Calculated properties

[r²SCAN] amorphous ternary oxide containing indium and zinc in a mole ratio of 5 to 1, O atom (bonded to 2 In and 1 Zn; 2.68 Å from the defect) at interstitial H (charge -1; as H on metal; nearest metals Zn at 1.7 Å, In at 2.0 Å, Zn at 2.5 Å, Zn at 3.2 Å and In at 3.3 Å) (remark: not checked against measurements; a learned potential made the glass; usually not the lowest form at this charge; without the cell's charged background, about 0.2 eV higher per unit of positive charge; with the core hole its sign may differ): O 1s binding energy shift without final-state effects, relative to the O average in the defect-free film = -0.57 eV, initial-state ΔBE(O 1s) vs. the same atom without the defect = -0.05 eV
[r²SCAN] amorphous ternary oxide containing indium and zinc in a mole ratio of 2 to 1, O atom (bonded to 2 In and 1 Zn; 3.46 Å from the defect) at interstitial H (charge +1; as a hydroxyl; nearest metals Zn at 2.4 Å, In at 2.5 Å, Zn at 2.5 Å, In at 2.9 Å and Zn at 3.1 Å) (remark: not checked against measurements; a learned potential made the glass; without the cell's charged background, about 0.2 eV higher per unit of positive charge; with the core hole its sign may differ): O 1s binding energy shift without final-state effects, relative to the O average in the defect-free film = -0.45 eV, initial-state ΔBE(O 1s) vs. the same atom without the defect = 0.25 eV
[r²SCAN] amorphous ternary oxide containing indium and gallium in a mole ratio of 1 to 5, O atom (bonded to 2 Ga; 2.83 Å from the defect) at an O vacancy holding one H (charge +1; as H on metal; the missing O was bonded to 1 In and 2 Ga; nearest metals Ga at 1.6 Å, Ga at 2.0 Å, In at 2.5 Å, Ga at 3.3 Å and Ga at 3.6 Å) (remark: not checked against measurements; a learned potential made the glass; without the cell's charged background, about 0.2 eV higher per unit of positive charge; with the core hole its sign may differ): O 1s binding energy shift without final-state effects, relative to the O average in the defect-free film = -1.03 eV, initial-state ΔBE(O 1s) vs. the same atom without the defect = 0.27 eV
[r²SCAN] a-InGaZnO (In:Ga:Zn = 3:2:1), O atom (neighbours Ga at 1.88 Å (which has 4 O), Ga at 2.02 Å (5 O), In at 2.29 Å (5 O), In at 2.39 Å (6 O)), defect-free quenched configuration #4 (remark: not checked against measurements; a learned potential made the glass): O 1s binding energy shift without final-state effects, relative to the O average in the defect-free film = 0.45 eV
[r²SCAN] amorphous ternary oxide containing gallium and zinc in a mole ratio of 1 to 2, O atom (bonded to 4 Zn; 3.63 Å from the defect) at interstitial H (charge -1; as a hydroxyl; nearest metals Ga at 2.4 Å, Ga at 2.6 Å, Zn at 2.6 Å, Zn at 2.8 Å and Zn at 3.0 Å) (remark: not checked against measurements; a learned potential made the glass; metals trap two of the electrons, and in HSE06 such forms are almost never as stable as charge +1; without the cell's charged background, about 0.2 eV higher per unit of positive charge; with the core hole its sign may differ): O 1s binding energy shift without final-state effects, relative to the O average in the defect-free film = 0.17 eV, initial-state ΔBE(O 1s) vs. the same atom without the defect = 0.18 eV
[r²SCAN] a-InGaZnO (In:Ga:Zn = 5:1:6), O atom (bonded to 1 In, 1 Ga and 2 Zn; 2.54 Å from the defect) at an O vacancy (charge +2; the missing O was bonded to 2 In and 2 Zn; nearest metals In at 2.2 Å, Zn at 2.5 Å, Zn at 2.5 Å, Zn at 2.9 Å and Zn at 3.2 Å) (remark: not checked against measurements; a learned potential made the glass; includes a lasting rearrangement of the glass; without the cell's charged background, about 0.2 eV higher per unit of positive charge; with the core hole its sign may differ): O 1s binding energy shift without final-state effects, relative to the O average in the defect-free film = 0.34 eV, initial-state ΔBE(O 1s) vs. the same atom without the defect = 0.50 eV
[r²SCAN] amorphous ternary oxide containing gallium and zinc in a mole ratio of 2 to 1, O atom (bonded to 3 Ga; to 2 Ga and 1 Zn without the defect; 3.62 Å from the defect) at an O vacancy (charge +2; the missing O was bonded to 2 Ga and 1 Zn; nearest metals Zn at 1.7 Å, Ga at 2.2 Å, Ga at 2.6 Å, Ga at 3.1 Å and Zn at 3.1 Å) (remark: not checked against measurements; a learned potential made the glass; includes a lasting rearrangement of the glass; without the cell's charged background, about 0.2 eV higher per unit of positive charge; with the core hole its sign may differ): O 1s binding energy shift without final-state effects, relative to the O average in the defect-free film = -0.19 eV, initial-state ΔBE(O 1s) vs. the same atom without the defect = -0.39 eV
[r²SCAN] a-InGaZnO (In:Ga:Zn = 1:3:6), O atom (bonded to 1 In, 2 Ga and 1 Zn; 3.97 Å from the defect) at interstitial H (charge +1; as a hydroxyl; nearest metals Zn at 2.4 Å, Zn at 2.4 Å, Zn at 2.5 Å, In at 2.8 Å and Ga at 2.8 Å) (remark: not checked against measurements; a learned potential made the glass; includes a lasting rearrangement of the glass; without the cell's charged background, about 0.2 eV higher per unit of positive charge; with the core hole its sign may differ): O 1s binding energy shift without final-state effects, relative to the O average in the defect-free film = 0.86 eV, initial-state ΔBE(O 1s) vs. the same atom without the defect = 0.42 eV
[r²SCAN] amorphous In-Ga-Zn oxide (In:Ga:Zn = 1:1:4), O atom (bonded to 2 In, 1 Ga and 1 Zn; 3.96 Å from the defect) at an O vacancy holding one H (charge -1; as H on metal; the missing O was bonded to 1 In and 2 Zn; nearest metals Zn at 1.6 Å, Zn at 1.8 Å, In at 1.8 Å, In at 2.8 Å and Zn at 2.8 Å) (remark: not checked against measurements; a learned potential made the glass; metals trap two of the electrons, and in HSE06 such forms are almost never as stable as charge +1; without the cell's charged background, about 0.2 eV higher per unit of positive charge; with the core hole its sign may differ): O 1s binding energy shift without final-state effects, relative to the O average in the defect-free film = -0.09 eV, initial-state ΔBE(O 1s) vs. the same atom without the defect = -0.10 eV
[r²SCAN] amorphous ternary oxide containing indium and gallium in a mole ratio of 2 to 1, O atom (bonded to 2 In and 2 Ga; 3.97 Å from the defect) at an O vacancy (charge 0; the missing O was bonded to 1 In and 2 Ga; nearest metals Ga at 1.5 Å, In at 2.1 Å, Ga at 2.1 Å, In at 3.0 Å and In at 3.5 Å) (remark: not checked against measurements; a learned potential made the glass; with the core hole its sign may differ): O 1s binding energy shift without final-state effects, relative to the O average in the defect-free film = 0.07 eV, initial-state ΔBE(O 1s) vs. the same atom without the defect = 0.11 eV
[r²SCAN] amorphous InGaZnO4, O atom (bonded to 2 In, 1 Ga and 1 Zn; 2.79 Å from the defect) at an O vacancy (charge +2; the missing O was bonded to 1 In and 2 Zn; nearest metals Zn at 2.0 Å, In at 2.2 Å, Zn at 2.4 Å, Ga at 2.7 Å and Ga at 2.7 Å) (remark: not checked against measurements; a learned potential made the glass; without the cell's charged background, about 0.2 eV higher per unit of positive charge; with the core hole its sign may differ): O 1s binding energy shift without final-state effects, relative to the O average in the defect-free film = 0.42 eV, initial-state ΔBE(O 1s) vs. the same atom without the defect = 0.02 eV
[r²SCAN] amorphous ternary oxide containing indium and gallium in a mole ratio of 1 to 2, O atom (bonded to 3 Ga; 2.37 Å from the defect) at an O vacancy (charge 0; the missing O was bonded to 3 Ga; nearest metals Ga at 1.4 Å, Ga at 1.6 Å, Ga at 2.3 Å, In at 3.2 Å and In at 3.7 Å) (remark: not checked against measurements; a learned potential made the glass; includes a lasting rearrangement of the glass; with the core hole its sign may differ): O 1s binding energy shift without final-state effects, relative to the O average in the defect-free film = 0.50 eV, initial-state ΔBE(O 1s) vs. the same atom without the defect = 0.74 eV
[r²SCAN] a-InGaZnO (In:Ga:Zn = 2:1:1), O atom (bonded to 2 Ga and 1 Zn; to 2 Ga and 2 Zn without the defect; 2.37 Å from the defect) at an O vacancy holding one H (charge +1; as H on metal; the missing O was bonded to 1 In, 2 Ga and 1 Zn; nearest metals Ga at 1.8 Å, Zn at 1.8 Å, In at 2.2 Å, Ga at 2.9 Å and In at 3.7 Å) (remark: not checked against measurements; a learned potential made the glass; without the cell's charged background, about 0.2 eV higher per unit of positive charge; with the core hole its sign may differ): O 1s binding energy shift without final-state effects, relative to the O average in the defect-free film = 0.33 eV, initial-state ΔBE(O 1s) vs. the same atom without the defect = 0.01 eV
[r²SCAN] amorphous Ga-Zn oxide (Ga:Zn = 5:1), O atom (bonded to 3 Ga; 2.86 Å from the defect) at interstitial H (charge -1; as H on metal; nearest metals Ga at 1.5 Å, Zn at 2.2 Å, Ga at 2.7 Å, Ga at 3.0 Å and Ga at 3.3 Å) (remark: not checked against measurements; a learned potential made the glass; usually not the lowest form at this charge; includes a lasting rearrangement of the glass; without the cell's charged background, about 0.2 eV higher per unit of positive charge; with the core hole its sign may differ): O 1s binding energy shift without final-state effects, relative to the O average in the defect-free film = 0.34 eV, initial-state ΔBE(O 1s) vs. the same atom without the defect = 0.04 eV
[r²SCAN] a-InGaZnO (In:Ga:Zn = 5:1:3), O atom (bonded to 3 In and 1 Zn; 3.40 Å from the defect) at an O vacancy (charge +2; the missing O was bonded to 2 In and 2 Zn; nearest metals Zn at 1.8 Å, Zn at 2.0 Å, In at 2.4 Å, In at 2.4 Å and Ga at 3.1 Å) (remark: not checked against measurements; a learned potential made the glass; includes a lasting rearrangement of the glass; without the cell's charged background, about 0.2 eV higher per unit of positive charge; with the core hole its sign may differ): O 1s binding energy shift without final-state effects, relative to the O average in the defect-free film = -0.04 eV, initial-state ΔBE(O 1s) vs. the same atom without the defect = 0.04 eV
[r²SCAN] amorphous ternary oxide containing indium and zinc in a mole ratio of 1 to 5, O atom (bonded to 4 Zn; 3.61 Å from the defect) at an O vacancy (charge 0; the missing O was bonded to 4 Zn; nearest metals Zn at 1.7 Å, Zn at 1.8 Å, Zn at 1.9 Å, Zn at 2.1 Å and Zn at 3.2 Å) (remark: not checked against measurements; a learned potential made the glass; it may ionize in a larger cell; with the core hole its sign may differ): O 1s binding energy shift without final-state effects, relative to the O average in the defect-free film = 0.00 eV, initial-state ΔBE(O 1s) vs. the same atom without the defect = 0.01 eV
[r²SCAN] amorphous In-Zn oxide (In:Zn = 1:2), O atom (bonded to 2 In and 2 Zn; 3.37 Å from the defect) at interstitial H (charge +1; as a hydroxyl; nearest metals Zn at 2.4 Å, Zn at 2.5 Å, Zn at 2.6 Å, Zn at 2.7 Å and In at 2.7 Å) (remark: not checked against measurements; a learned potential made the glass; without the cell's charged background, about 0.2 eV higher per unit of positive charge; with the core hole its sign may differ): O 1s binding energy shift without final-state effects, relative to the O average in the defect-free film = -0.54 eV, initial-state ΔBE(O 1s) vs. the same atom without the defect = 0.09 eV
[r²SCAN] amorphous ternary oxide containing indium and gallium in a mole ratio of 3 to 1, O atom (bonded to 4 In; 2.64 Å from the defect) at an O vacancy holding one H (charge +1; as H on metal; the missing O was bonded to 4 In; nearest metals In at 2.0 Å, In at 2.2 Å, In at 2.4 Å, In at 2.6 Å and In at 3.3 Å) (remark: not checked against measurements; a learned potential made the glass; without the cell's charged background, about 0.2 eV higher per unit of positive charge; with the core hole its sign may differ): O 1s binding energy shift without final-state effects, relative to the O average in the defect-free film = 0.22 eV, initial-state ΔBE(O 1s) vs. the same atom without the defect = 0.41 eV
[r²SCAN] a-InGaZnO (In:Ga:Zn = 3:1:1), O atom (bonded to 2 In and 1 Ga; 2.81 Å from the defect) at an O vacancy with one H 2.8 Å away (charge -1; as H on metal; the missing O was bonded to 3 In; the metals nearest to the vacant site are In at 1.6 Å, In at 1.8 Å, In at 2.3 Å, In at 3.2 Å and Ga at 3.6 Å) (remark: not checked against measurements; a learned potential made the glass; it may ionize in a larger cell; metals trap two of the electrons, and in HSE06 such forms are almost never as stable as charge +1; without the cell's charged background, about 0.2 eV higher per unit of positive charge; with the core hole its sign may differ): O 1s binding energy shift without final-state effects, relative to the O average in the defect-free film = 0.18 eV, initial-state ΔBE(O 1s) vs. the same atom without the defect = 0.14 eV
[r²SCAN] amorphous ternary oxide containing indium and zinc in a mole ratio of 1 to 3, O atom (neighbours Zn at 1.92 Å (which has 4 O), Zn at 1.94 Å (5 O), In at 2.12 Å (5 O), In at 2.23 Å (6 O)), defect-free quenched configuration #7 (remark: not checked against measurements; a learned potential made the glass): O 1s binding energy shift without final-state effects, relative to the O average in the defect-free film = 0.11 eV
[r²SCAN] amorphous Ga2O3, O atom (bonded to 3 Ga; 3.43 Å from the defect) at an O vacancy with one H 2.6 Å away (charge -1; as H on metal; the missing O was bonded to 4 Ga; the metals nearest to the vacant site are Ga at 1.5 Å, Ga at 1.8 Å, Ga at 2.3 Å, Ga at 2.3 Å and Ga at 3.3 Å) (remark: not checked against measurements; a learned potential made the glass; metals trap two of the electrons; without the cell's charged background, about 0.2 eV higher per unit of positive charge; with the core hole its sign may differ): O 1s binding energy shift without final-state effects, relative to the O average in the defect-free film = -0.23 eV, initial-state ΔBE(O 1s) vs. the same atom without the defect = 0.05 eV
[r²SCAN] a-InGaZnO (In:Ga:Zn = 10:1:1), O atom (bonded to 2 In and 1 Ga; 3.17 Å from the defect) at interstitial H (charge -1; as a hydroxyl; nearest metals In at 2.4 Å, In at 2.7 Å, In at 2.8 Å, Ga at 2.9 Å and In at 3.4 Å) (remark: not checked against measurements; a learned potential made the glass; the structure isn't a minimum in HSE06; it may ionize in a larger cell; metals trap two of the electrons, and in HSE06 such forms are almost never as stable as charge +1; includes a lasting rearrangement of the glass; without the cell's charged background, about 0.2 eV higher per unit of positive charge; with the core hole its sign may differ): O 1s binding energy shift without final-state effects, relative to the O average in the defect-free film = 0.23 eV, initial-state ΔBE(O 1s) vs. the same atom without the defect = -0.16 eV
[r²SCAN] a-InGaZnO (In:Ga:Zn = 4:1:1), O atom (bonded to 2 In and 1 Ga; 2.63 Å from the defect) at an O vacancy holding two H (charge 0; as two H on metals; the missing O was bonded to 3 In and 1 Zn; nearest metals In at 2.2 Å, Zn at 2.2 Å, In at 2.3 Å, In at 2.5 Å and Ga at 3.2 Å) (remark: not checked against measurements; a learned potential made the glass; with the core hole its sign may differ): O 1s binding energy shift without final-state effects, relative to the O average in the defect-free film = -0.52 eV, initial-state ΔBE(O 1s) vs. the same atom without the defect = 0.04 eV
[r²SCAN] amorphous In-Ga-Zn oxide (In:Ga:Zn = 1:4:1), O vacancy (charge +2) (remark: not checked against measurements; a learned potential made the glass; without the cell's charged background, about 0.2 eV higher per unit of positive charge; with the core hole its sign may differ; most sites include a lasting rearrangement of the glass): initial-state ΔEB(O 1s) (mean for the defect's O neighbors within 4 Å, referenced to the same atoms in the defect-free cell, averaged over 34 sites) = 0.18 eV, ΔBE(O 1s) (initial state, with defect minus without for the same atoms, mean over O at r ≤ 4 Å from the defect, min over 34 sites) = -0.12 eV, initial-state O 1s binding energy shift (averaged over O atoms within 4 Å of the defect, relative to the same atoms in the defect-free structure, maximum of 34 sites) = 0.41 eV
[r²SCAN] a-InGaZnO (In:Ga:Zn = 2:3:1), O atom (bonded to 2 In, 1 Ga and 1 Zn; 3.77 Å from the defect) at interstitial H (charge -1; as H on metal; nearest metals Ga at 1.7 Å, In at 2.2 Å, Ga at 2.8 Å, Zn at 2.9 Å and In at 3.0 Å) (remark: not checked against measurements; a learned potential made the glass; usually not the lowest form at this charge; includes a lasting rearrangement of the glass; without the cell's charged background, about 0.2 eV higher per unit of positive charge; with the core hole its sign may differ): O 1s binding energy shift without final-state effects, relative to the O average in the defect-free film = -0.30 eV, initial-state ΔBE(O 1s) vs. the same atom without the defect = 0.09 eV
[r²SCAN] a-InGaZnO (In:Ga:Zn = 1:1:2), O atom (bonded to 1 In, 1 Ga and 1 Zn; 3.80 Å from the defect) at interstitial H (charge +1; as a hydroxyl; nearest metals Zn at 2.4 Å, In at 2.6 Å, In at 2.7 Å, Zn at 2.9 Å and Zn at 3.0 Å) (remark: not checked against measurements; a learned potential made the glass; without the cell's charged background, about 0.2 eV higher per unit of positive charge; with the core hole its sign may differ): O 1s binding energy shift without final-state effects, relative to the O average in the defect-free film = -0.02 eV, initial-state ΔBE(O 1s) vs. the same atom without the defect = 0.08 eV
[r²SCAN] amorphous In2O3, O atom (bonded to 4 In; 2.76 Å from the defect) at an O vacancy holding two H (charge 0; as two H on metals; the missing O was bonded to 4 In; nearest metals In at 2.0 Å, In at 2.2 Å, In at 2.3 Å, In at 2.4 Å and In at 3.3 Å) (remark: not checked against measurements; a learned potential made the glass; with the core hole its sign may differ): O 1s binding energy shift without final-state effects, relative to the O average in the defect-free film = -0.07 eV, initial-state ΔBE(O 1s) vs. the same atom without the defect = 0.07 eV
[r²SCAN] amorphous ternary oxide containing gallium and zinc in a mole ratio of 1 to 5, O atom (bonded to 4 Zn; 3.72 Å from the defect) (the lower in shift of 2 such) at an O vacancy (charge +2; the missing O was bonded to 2 Ga and 1 Zn; nearest metals Ga at 2.1 Å, Zn at 2.6 Å, Zn at 3.0 Å, Ga at 3.3 Å and Zn at 3.4 Å) (remark: not checked against measurements; a learned potential made the glass; without the cell's charged background, about 0.2 eV higher per unit of positive charge; with the core hole its sign may differ): O 1s binding energy shift without final-state effects, relative to the O average in the defect-free film = -0.18 eV, initial-state ΔBE(O 1s) vs. the same atom without the defect = 0.02 eV
[r²SCAN] amorphous ternary oxide containing gallium and zinc in a mole ratio of 1 to 1, O atom (bonded to 2 Ga and 1 Zn; 3.10 Å from the defect) (the lower in shift of 2 such) at an O vacancy (charge 0; the missing O was bonded to 1 Ga and 3 Zn; nearest metals Zn at 1.4 Å, Zn at 1.8 Å, Zn at 2.1 Å, Ga at 2.2 Å and Ga at 3.5 Å) (remark: not checked against measurements; a learned potential made the glass; with the core hole its sign may differ): O 1s binding energy shift without final-state effects, relative to the O average in the defect-free film = -0.20 eV, initial-state ΔBE(O 1s) vs. the same atom without the defect = -0.07 eV
[r²SCAN] amorphous In-Ga-Zn oxide (In:Ga:Zn = 2:1:2), O atom (bonded to 1 In, 1 Ga and 2 Zn; 2.83 Å from the defect) at an O vacancy holding one H (charge -1; as H on metal; the missing O was bonded to 1 In, 1 Ga and 1 Zn; nearest metals Ga at 1.5 Å, Zn at 1.9 Å, In at 2.0 Å, Zn at 3.4 Å and Zn at 3.7 Å) (remark: not checked against measurements; a learned potential made the glass; it may ionize in a larger cell; metals trap two of the electrons, and in HSE06 such forms are almost never as stable as charge +1; without the cell's charged background, about 0.2 eV higher per unit of positive charge; with the core hole its sign may differ): O 1s binding energy shift without final-state effects, relative to the O average in the defect-free film = 0.36 eV, initial-state ΔBE(O 1s) vs. the same atom without the defect = 0.15 eV
[r²SCAN] a-InGaZnO (In:Ga:Zn = 1:2:1), O atom (bonded to 1 In, 1 Ga and 3 Zn; 3.64 Å from the defect) at interstitial H (charge -1; as a hydroxyl; nearest metals Zn at 2.3 Å, Zn at 2.4 Å, Zn at 2.6 Å, Ga at 2.8 Å and Ga at 3.5 Å) (remark: not checked against measurements; a learned potential made the glass; metals trap two of the electrons, and in HSE06 such forms are almost never as stable as charge +1; includes a lasting rearrangement of the glass; without the cell's charged background, about 0.2 eV higher per unit of positive charge; with the core hole its sign may differ): O 1s binding energy shift without final-state effects, relative to the O average in the defect-free film = -0.04 eV, initial-state ΔBE(O 1s) vs. the same atom without the defect = -0.27 eV